| compound | symmetry | system | functional | remark | electron effective mass [m_e] |
|---|---|---|---|---|---|
| LaSiGeTaO8 | I-4m2 | -1.5% biaxial strain parallel to (100) | DFT (PBEsol) | doubtful | 1.99 |
| BrF3 | Cmc21 | - | r²SCAN+rVV10 | doubtful: it relaxed to a cell whose proportions differ from the given one's by over 8% | 1.48 |
| CdZnGa4O8 | F-43m | - | DFT (PBE) | - | 0.22 |
| YZnGaO4 | R3m | -0.8% biaxial strain parallel to (10-10) | DFT (PBE) | - | 0.34 |
| In4TeSeS2 | - | nanosheet, in-plane uniaxial ε = -1%, ⊥ shortest lattice translation | GLLB-SC | - | 0.24 |
| In2TeSe | - | sheet | r²SCAN+D3(BJ) | - | 0.19 |
| MgCd4S4Se | R3m | - | PW91 | - | 0.13 |
| α-sodium aluminate | R-3m | +2.4% (0001) biaxial strain, out-of-plane dimension fixed | DFT (PBE) | - | 0.37 |
| KScHf2O6 | Amm2 | - | DFT (PBEsol) | doubtful | 2.27 |
| Pb3SeO6 | Cmcm | - | rVV10 | - | 0.65 |
| PbSi2N4 | I-42d | - | DFT-LDA | - | 0.32 |
| titanium orthosilicate | F-43m | - | DFT (PBE) | - | 3.79 |
| SrGe2O5 | P-1 | - | DFT-LDA | - | 0.32 |
| GaAl4P5 | Imm2 | -0.5% strain applied along the [010] axis | LAK | doubtful | 0.35 |
| LiCrAsBr | P3m1 | - | revPBE | - | 0.99 |
| TlNbO3 | Pbcm | - | PBEsol+U | - | 1.19 |